{"compound": "Sr2MgCl6", "space_group": "C2/m", "method": "PET-MAD-S 1.6+D3(BJ) (machine-learned potential)", "bulk modulus K [GPa]": 30}
{"compound": "AlK2F6", "space_group": "P-3m1, No. 164", "method": "SevenNet-0 (machine-learned potential)", "bulk modulus K [GPa]": 33}
{"compound": "PtRu7", "space_group": "Fmm2, No. 42", "method": "PET-MAD-S 1.6 (machine-learned potential)", "bulk modulus K [GPa]": 268}
{"compound": "Hg2Cd2SeTe3", "space_group": "Amm2, No. 38", "method": "MACE-MPA-0 (machine-learned potential)", "bulk modulus K [GPa]": 35}